Simulation summary

| crystal | symmetry | case | theory | remark | result |
|---|---|---|---|---|---|
| hexagonal Os2U | #194 | (10-10) surface plane, film thickness 14.0 Å | r2SCAN | - | mean nearest-neighbour distance 2.563 Å; slab thickness d between the centres of the outermost atoms 12.49 Å; shortest interatomic contact 2.405 Å |
| orthorhombic HgCd3Se4 | #31 | (010) surface plane, film thickness 14.9 Å | r2SCAN | - | ionization energy 5.88 eV |
| tetragonal Zn2MgTe3 | #119 | Vac_Te (q = 0) center (next to 4 Zn), 30-atom cell, μ_i = μ_i(pure element) | HSE06 | doubtful: it includes the strain energy of another functional's geometry | energy of formation 3.34 eV |
| trigonal AlIn2PAs2 | #156 | Ge_Al center (next to 1 As and 3 P), substituted fraction x = 1/8 | LDA | doubtful: the moment doesn't fit the electron count, so bands are partly filled on this k-mesh | M_tot per cell 0.595 μB; highest spin moment of any atom 0.128 μB |
| triclinic Hg5Zn3Se4Te4 | #1 | - | r2SCAN | - | ΔE_f -0.38 eV/atom |
| rhombohedral In2YCsBr6 | #146 | S_Br center (site 1 of 2), substituted fraction x = 1/18 | WC | - | M_tot per cell 0.998 μB; highest spin moment of any atom 0.342 μB |
| orthorhombic Cu3BaO4 | #65 | As_Cu center (site 2 of 2), substituted fraction x = 1/12 | PBEsol | doubtful | ΔE_sub -1.03 eV |
| tetragonal Cu4Pd | #87 | - | rMS-RPBEl | - | DOS near E_F (about ±0.4 eV) 0.335 states/eV per atom |
| monoclinic Sn4SiGe5 | #8 | Vac_Ge (q = 0) center (site 4 of 5), 30-atom cell, μ_i = μ_i(pure element) | HSE06 | doubtful: it includes the strain energy of another functional's geometry | energy of formation 1.60 eV |
| monoclinic RuTa2Si2 | #12 | Al_Si center, substituted fraction x = 1/12 | PET-MAD-S 1.6 (machine-learned potential) | - | ΔE_sub 0.82 eV |
| monoclinic Hf4S7Se | #8 | - | rVV10 | - | ΔE_f -1.64 eV/atom |
| orthorhombic CuZr2Ge4 | #63 | (001) surface plane, film thickness 9.4 Å | PBEsol | - | WF 4.32 eV |